Compound & Symmetry & Method & Surface energy [J/m2] \\
\hline
MnPdSb6(10-1) surface & C2/m & DFT-r2SCAN & 0.55 \\
Mg2GaSbN4(230) surface & Pmn21 & DFT-r2SCAN & 1.47 \\
LaCoNiAs2(102) surface & I-4m2 & DFT-r2SCAN & 0.95 \\
YRhGa3Ge(101) surface & I4mm & DFT-r2SCAN & 1.17 \\